Calculated properties

Crystal; Space group; Method; ΔHf [eV/atom]
I2 P1 Re2 S4; P-1, triclinic; vdW-DF-cx; -0.40